Calculated properties

Crystal & Space group & Case & Functional & Result & experiment \\
\hline
rhombohedral lithium scandium sulfide (LiScS$_{2}$) & R$\bar{3}$m & (0001) plane strained biaxially by -1% & DFT (PBE) & lowest zone-centre optic mode frequency (negative when imaginary) 186.3 cm^-1 & - \\
halite (sodium chloride) & - & - & DFT (PBE) & theoretical E$_{g}$ (direct) 5.000 eV & band gap = 8.6 eV (NaCl structure) \\